{"formula": "1T-zirconium(IV) selenide", "case": "Se 3d photoelectron line, reference: 2H-NbSe2, in space group 194", "xc": "r²SCAN", "EB measured from E_VBM [eV]": 53.18, "core-electron binding energy shift (ΔCEBE) [eV]": 0.08, "ΔBE (initial-state contribution) [eV]": -0.42, "BE shift due to core-hole screening [eV]": 0.50}
{"formula": "L12 ZrRh3", "xc": "r²SCAN", "Tc assuming an effective Coulomb repulsion μ* of 0.10 [K]": 1.3, "Tc assuming an effective Coulomb repulsion μ* of 0.16 [K]": 0.24}
{"formula": "CsCu3S2", "sg": "P-3m1", "xc": "r²SCAN and r²SCAN+rVV10", "highest polar longitudinal optical phonon frequency [cm^-1]": 441}
{"formula": "Cs2MnF5", "sg": "P4/mmm", "xc": "r²SCAN+U", "ΔHf [eV/atom]": -3.01}
{"formula": "BaBi2O6", "sg": "Fddd", "xc": "r²SCAN", "dimensionless Fröhlich coupling strength for electrons": 2.02, "electron-polaron binding energy Eb [meV]": 93, "electron polaron mass [m₀]": 0.69, "hole polaron coupling constant (Froehlich alpha)": 4.75, "polaron binding energy for holes [meV]": 230, "⟨ħω_LO⟩ [meV]": 45}
{"formula": "monoclinic calcium selenite (CaSeO3)", "sg": "P21/c", "xc": "r²SCAN", "highest polar longitudinal optical phonon frequency [cm^-1]": 859}
{"formula": "tetragonal calcium pernitride (CaN2)", "sg": "I4/mmm", "xc": "r²SCAN", "average volume per atom [Å³/atom]": 12.9}
{"formula": "tetragonal Ba5Bi2OSe", "sg": "P4/mmm", "case": "free holes", "xc": "HSE06 + spin-orbit coupling", "highest power factor normalised by the relaxation time at 300 K [×10¹⁰ W/(m K² s)]": 3.3, "highest power factor normalised by the relaxation time at 600 K [×10¹⁰ W/(m K² s)]": 6.7, "highest power factor normalised by the relaxation time at 900 K [×10¹⁰ W/(m K² s)]": 9.6}